Q: What does GFN1-xTB (tight binding) give for ordered Sn0.5Ge0.25Si0.25 in R3m (+2.4% [11-20] uniaxial strain)?
A: The strain energy is 0.625 meV/atom and the uniaxial stress (+ tensile, − compressive) is 0.461 GPa.

Task: estimate the PET-MAD-S 1.6 (machine-learned potential) result for Ta5Ge3 in I4/mcm (+2.4% isotropic strain within the (001) plane).
Answer: strain energy 20.70 meV/atom and average in-plane stress (σxx + σyy)/2 (tensile > 0) 8.368 GPa

Task: estimate the SevenNet-l3i5 (machine-learned potential) result for RuCo2Ni2Si10 in R-3m (-1% isotropic strain within the (0001) plane).
Answer: strain energy 1.242 meV/atom and average in-plane stress (σxx + σyy)/2 (tensile > 0) -1.450 GPa

Q: What does GFN1-xTB (tight binding) give for SiSn in Cm (+2% biaxial strain in the (001) plane, other dimensions held)?
A: The strain energy is 9.846 meV/atom and the average in-plane stress (σxx + σyy)/2 (tensile > 0) is 2.670 GPa.

Task: estimate the PET-OMat-S (machine-learned potential) result for K2ClBr in R-3m (+1.5% biaxial strain in the (0001) plane).
Answer: strain energy 1.142 meV/atom and average in-plane stress (σxx + σyy)/2 (tensile > 0) 0.340 GPa

Q: What does PET-OMat-S (machine-learned potential) give for ordered TiGe0.5Si1.5 in C2 (-1.5% isotropic strain within the (001) plane)?
A: The strain energy is 5.815 meV/atom and the average in-plane stress (σxx + σyy)/2 (tensile > 0) is -4.322 GPa.

Q: What does PET-OMAD-S+D3(BJ) (machine-learned potential) give for PbSrTi2O6 in P4mm (+3% [110] uniaxial strain)?
A: The strain energy is 8.215 meV/atom and the uniaxial stress (+ tensile, − compressive) is 7.426 GPa.

Q: What does MACE-MPA-0 (machine-learned potential) give for Co3Cu2 in C2/m (+1.6% biaxial strain in the (100) plane)?
A: The strain energy is 3.787 meV/atom and the average in-plane stress (σxx + σyy)/2 (tensile > 0) is 3.193 GPa.

Q: What does SevenNet-0 (machine-learned potential) give for Cu2NiSn in Amm2 (-1.2% [010] uniaxial strain)?
A: The strain energy is 0.486 meV/atom and the uniaxial stress (+ tensile, − compressive) is -0.946 GPa.

Q: What does PET-OMat-S+D3(BJ) (machine-learned potential) give for BiSbSeTe2 in Cm (+3% isotropic strain within the (001) plane)?
A: The strain energy is 8.042 meV/atom and the average in-plane stress (σxx + σyy)/2 (tensile > 0) is 1.264 GPa.

Q: What does PBE+D3 give for elemental selenium (Se) in P3_121 (ε_biax = -2.4% in the (0001) plane, all other strains zero)?
A: The strain energy is 5.497 meV/atom and the average in-plane stress (σxx + σyy)/2 (tensile > 0) is -1.083 GPa.

Q: What does GFN1-xTB (tight binding) give for an ultrathin sheet of tungsten(IV) sulfide (WS2) (both in-plane lattice constants changed by -0.8%)?
A: The strain energy is 1.693 meV/atom and the average in-plane stress (tensile positive) is -1.156 N/m.

Task: estimate the DFT-PBE result for AgCd2AlS4 in Pmn2_1 (ε_biax = +3% in the (001) plane, all other strains zero) (remark: doubtful: it includes the strain energy of another functional's geometry).
Answer: strain energy -14.44 meV/atom

Q: What does PBE+D3 give for In3GaSbAs3 in Pm (ε_biax = -2.25% in the (001) plane, all other strains zero)?
A: The strain energy is 11.62 meV/atom and the average in-plane stress (σxx + σyy)/2 (tensile > 0) is -2.940 GPa.

Task: estimate the MACE-MPA-0 (machine-learned potential) result for Ag5CuSn2 in Pmm2 (+6.75% [010]/[100] shear strain).
Answer: strain energy 4.525 meV/atom and shear stress τ 1.143 GPa

Task: estimate the PET-OMAD-S (machine-learned potential) result for ordered In0.5Ga0.5N in P3m1 (+0.5% [0001] uniaxial strain).
Answer: strain energy 0.265 meV/atom and uniaxial stress (+ tensile, − compressive) 1.278 GPa

Task: estimate the rev-vdW-DF2 result for ordered GeS0.25Se0.75 in P2_1 (+2.4% strain along [010], no Poisson relaxation).
Answer: strain energy 1.274 meV/atom and uniaxial stress (+ tensile, − compressive) 0.857 GPa

Q: What does rVV10 give for diantimony trisulfide (Sb2S3) in R-3m (-0.5% isotropic strain within the (0001) plane)?
A: The strain energy is 0.401 meV/atom and the average in-plane stress (σxx + σyy)/2 (tensile > 0) is -0.515 GPa.

Task: estimate the Stillinger-Weber (force field) result for ordered ZnS0.75Se0.25 in P3m1 (+3.6% [0001]/[1-100] shear strain).
Answer: strain energy 2.388 meV/atom and shear stress τ 1.081 GPa

Q: What does PBE+D3(BJ) give for HfPtS4 in P2/m (-3.6% isotropic strain within the (100) plane)?
A: The strain energy is 25.80 meV/atom and the average in-plane stress (σxx + σyy)/2 (tensile > 0) is -5.943 GPa.

Task: estimate the rev-vdW-DF2 result for MoSeTe in P-6m2 (-1.2% biaxial strain in the (0001) plane).
Answer: strain energy 3.953 meV/atom and average in-plane stress (σxx + σyy)/2 (tensile > 0) -2.264 GPa

Q: What does Stillinger-Weber (force field) give for Hg3SeTe2 in P3m1 (-2.4% [0001] uniaxial strain)?
A: The strain energy is 2.853 meV/atom and the uniaxial stress (+ tensile, − compressive) is -1.187 GPa.

Q: What does PET-MAD-S 1.6 (machine-learned potential) give for Nb3WNi4Si4 in Pm (-0.8% isotropic strain within the (001) plane)?
A: The strain energy is 1.882 meV/atom and the average in-plane stress (σxx + σyy)/2 (tensile > 0) is -2.939 GPa.

Task: estimate the DFT-PBEsol result for an ultrathin sheet of BiSb3Te6 (both in-plane lattice constants changed by +1.5%).
Answer: strain energy 2.887 meV/atom and average in-plane stress (tensile positive) 1.083 N/m